Calculations on Te2O3ClF (P1) with MS0 (remark: doubtful: it includes the strain energy of another functional's geometry) yield an energy of formation of -1.21 eV/atom.
With SOGGA, we obtain for Ga substituting for Sn in CsRbSnI6 (F-43m) (1 in 4) (remark: doubtful: the result may have an error that comes from the set-up or the analysis) a calculated widest gap near the Fermi level of 0.336 eV.
Calculations on the (101) surface of W5Mo4 (I4/mmm) (11.9 Å film) with r²SCAN+SOC yield a density of states within about 0.2 eV of the Fermi level of 0.700 states/eV per atom.
Calculations on BaSrNi2O6 (P-6m2) with TM (remark: doubtful) yield a hole mass (harmonic mean over directions) of 4.239 m_e.
With r2SCAN, we obtain for the (11-20) surface of BaIrNiZn (R3m) (8.5 Å film) a density of states within about 0.2 eV of the Fermi level of 0.728 states/eV per atom.
With PBEsol, we obtain for Mg3Cd3SSe5 (No. 8) a calculated band gap of 1.61 eV.
With MACE-MPA-0 (machine-learned potential), we obtain for C-site B (B_C) in antiperovskite Ni3ZnC (substitution level 1/8) a substitution energy of -0.58 eV.
Calculations on L21 HfNi2Sn with PBEsol+DMFT yield a largest lasting moment of a d shell in the paramagnet of 0.058 μB, a largest instantaneous moment of a d shell of 0.969 μB and a mass enhancement of the quasiparticles of 1.201.